Calculated properties

formula	symmetry	case	method	remark	result
dissociative electron attachment to gas-phase Ti(SiH3)4 producing Ti(SiH3)3⁻ and SiH3	-	-	CCSD(T)//ωB97X-D3(BJ)	not checked against measurements; a large triples correction	thermochemical threshold at 0 K -0.73 eV
the gas-phase dissociation Ru(CO)3(OH2) → Ru(CO)2(OH2) + CO	-	-	PBE0-D3(BJ)//ωB97X-D3(BJ)	not checked against measurements	D_0 1.70 eV
β-Si3N4	P63/m	Y_Si center, charge -2, spin 1/2, about Cs symmetry, nucleus: N with 3 Si at 1.71 to 1.76 Å, 3.25 Å from the atom with the most spin	r2SCAN on HSE06 geometries	this charge is never the stable one	¹⁴N NQCC -1.88 MHz; Voronoi spin population of the atom 0.079 electrons
aqueous hydrolysis of the Si-N bond of Si(NHSiH3)3-NH2 (Si3N4 cluster model) assisted by ethylenediamine (EDA)	-	3 additional explicit H₂O, etchant at 1 mol L⁻¹, associative reaction path	B3LYP-D4/C-PCM	this method missed its lab check; ωB97M-V's Si-N barriers are far below those from measured etch rates	Gibbs free energy at 25 °C of the upper point relative to the lower point (points taken from the ωB97M-V barrier) 75.1 kJ/mol
gas-phase reaction HfCp(NMe2)3 + H2O → HfCp(NMe2)2(OH) + HNMe2	-	-	transition-state theory on ωB97M-V//PBE0-D3(BJ)	not checked against measurements; the reactants first form a complex; the barrier from the reactants' complex may be much higher	log10 of the pseudo-first-order rate constant in s⁻¹ at 100 Pa of co-reactant and 200 °C 2.3; log10 of the pseudo-first-order rate constant in s⁻¹ at 100 Pa of co-reactant and 300 °C 2.1; log10 of the pseudo-first-order rate constant in s⁻¹ at 100 Pa of co-reactant and 400 °C 2.1
free pair of neutral rhodium and hafnium atoms	-	lowest-energy state found, ratio of the interatomic potential to the unscreened nuclear repulsion	scalar-relativistic r2SCAN	not checked against measurements	screening function at r = 0.35 Å 0.0806; screening function at r = 0.4 Å 0.0630; screening function at r = 0.45 Å 0.0493; screening function at r = 0.5 Å 0.0384; screening function at r = 0.6 Å 0.0244; screening function at r = 0.7 Å 0.0161
CN(ads) on Ru(10-15)	-	-	r2SCAN+rVV10//rev-vdW-DF2	the same calculation in rev-vdW-DF2 missed its lab check	formation energy E_f with respect to gaseous CH4, NH3 and H2 0.92 eV
SiI2(ads) → SiI(ads) + I(ads) on NiSi(010) (Ni/Si termination, b < a < c)	-	-	optB88-vdW//rev-vdW-DF2	not checked against measurements	surface reaction energy ΔE, each adsorbate in its own cell -0.24 eV
O vacancy in the vicinity of the a-InGaZnO4/a-Al2O3 interface	-	layer: amorphous InGaZnO4, distance from interface 1: 5.1 Å, bonded atoms: 2 Ga + 2 Zn	HSE06	one site in one model	net spin polarization N↑ − N↓ in charge state +1 1 μB; shortest Ga-Zn distance across the vacancy in charge state +1 2.63 Å; Hirshfeld spin on the main spin-bearing atom, Ga, q = +1 0.24 μB
CuInP2S6-type monolayer of CuInP2S6 in its polar form	-	the polar form is taken with its dipole pointing up, in an applied vertical field D/ε0, positive upward, atoms held fixed, steps are vacuum above minus below, without the applied field's own drop	HSE06 on r2SCAN+rVV10 geometries	not checked against measurements	electrostatic potential step Δφ at -2 V/nm -513.8 mV; electrostatic potential step Δφ at 0 V/nm 495.1 mV; electrostatic potential step Δφ at 2 V/nm 1503.8 mV
S substituting for P in free-standing puckered monolayer black phosphorus	-	-	HSE06	not checked against measurements	formation energy when neutral (from α-S and black P) 0.93 eV; formation energy when neutral (with P from the monolayer itself and the rest from the elements) 0.94 eV
antipolar Pbca-ZrO2 with 6.25% of the host cations replaced by cobalt and 3.12% of the oxygen sites left vacant to compensate	-	zero pressure, one Zr30Co2O62 SQS	r2SCAN	not checked against measurements	shortest edge length of the pseudo-cubic unit cell 5.036 Å; pseudocubic lattice parameter bpc, with apc ≤ bpc ≤ cpc 5.116 Å; longest pseudocubic lattice constant 5.255 Å